Simulation summary

Crystal, Space group, System, Functional, Remark, Result
Hg3 Pb1 S1 Se3, "P3m1, trigonal", -1.5% biaxial strain in the (0001) plane, vdW-DF, -, volume 33.4 Å³/atom
Ag3 Co1 Cu4, "Pmm2, orthorhombic", -, DFT (PBEsol), -, theoretical band gap 0.00 eV
Ba1 Ir1 O4 Sr1, "I4mm, tetragonal", -, r2SCAN meta-GGA, -, net magnetic moment 0.14 μB/atom
Ca1 Cu2 Te2, "P-3m1, trigonal", -, HSE06 hybrid DFT, -, mean electron effective mass 0.38 m_e
Al6 La1 Mn2 Y1, "Fm-3m, cubic", -, mBEEF, -, formation energy -0.23 eV/atom
Co1 Cu1 Rb1 Te2, "I-4m2, tetragonal", on the lattice of RbCuMnTe2, MS-PBEl, -, theoretical band gap 0.00 eV
As1 Cu1 Ni1 O1, "P4/nmm, tetragonal", -, DFT-LDA, doubtful, density of states within about 0.2 eV of the Fermi level 0.623 states/eV per atom
Cu2 O10 P2 U1, "C2/m, monoclinic", -, DFT (PBEsol), -, bulk modulus 81 GPa